DFT results

| crystal | space group | theory | remark | result |
|---|---|---|---|---|
| HfSnGe2O8 | Cmmm, No. 65 | r2SCAN+rVV10 | - | mh* (harmonic average over directions) 1.541 m_0 |
| NaAgZnSnS4 | I-4 | LDA | doubtful | mh* (harmonic average over directions) 0.430 m_0 |
| Ca3HfSn2N6 | C2/m, No. 12 | MS0 | - | mh* (harmonic average over directions) 0.538 m_0; E_mix (ref. CaHfN2 and CaSnN2, both R-3m) 48.82 meV/atom |
| Tl2LiAgIBrCl2 | Pmm2, No. 25 | BEEF-vdW | doubtful | mh* (harmonic average over directions) 0.589 m_0 |
| Cd8TeSe4S3 | Cm, No. 8 | HSE | - | mh* (harmonic average over directions) 0.358 m_0; E_mix (ref. Cd2SeS and Cd2TeSe, both Pmc21) 11.37 meV/atom |
| KRb3Al4As4O2 | P1, No. 1 | PBEsol+D3(BJ) | doubtful | mh* (harmonic average over directions) 0.414 m_0 |
| Ca2MgHg3O6 | C2/m, No. 12 | TASK | - | mh* (harmonic average over directions) 1.361 m_0 |
| LuS2 | C2/m, No. 12 | r²SCAN | - | mh* (harmonic average over directions) 0.831 m_0; GH 37.83 GPa; Hill Young's modulus EH 98.13 GPa; polycrystalline Poisson's ratio ν (Hill average) 0.297; longitudinal acoustic velocity (polycrystalline average) 4.624 km s⁻¹; vt (polycrystal) 2.485 km s⁻¹ |
| Al2InB3P3Sb3 | P31m, No. 157 | r²SCAN | - | mh* (harmonic average over directions) 0.263 m_0; GH 59.58 GPa; Hill Young's modulus EH 145.6 GPa; E_mix (ref. InBPSb and AlBPSb, both P3m1) -5.459 meV/atom; polycrystalline Poisson's ratio ν (Hill average) 0.222; hardness (Vickers, empirical estimate) 8.996 GPa |
| ordered Cs0.8K0.2H | R-3m, No. 166 | r²SCAN | doubtful | mh* (harmonic average over directions) 0.786 m_0 |
| Fe2SiGe7As3P5 | P1, No. 1 | r²SCAN | - | mh* (harmonic average over directions) 2.263 m_0; median optical transition energy E_med 3.583 eV; E_mix (ref. Fe2Si8As3P5 and Fe2Ge8As3P5, both P1) 6.784 meV/atom |
| AgZn2GaS4 | I-42m | HLE16 | - | mh* (harmonic average over directions) 1.009 m_0 |
| PtPdS4 | C2/m, No. 12 | TPSS | - | mh* (harmonic average over directions) 1.768 m_0 |
| In2Al2PSb2As | Cmm2, No. 35 | GGA-PBEsol | doubtful: the gap is so narrow that the bands may be inverted | mh* (harmonic average over directions) 0.082 m_0 |
| Al2Se5 | C2/m, No. 12 | r2SCAN+D3(BJ) | - | mh* (harmonic average over directions) 0.815 m_0 |
| BaAlGaSe4 | Ama2, No. 40 | LDA | - | mh* (harmonic average over directions) 0.653 m_0 |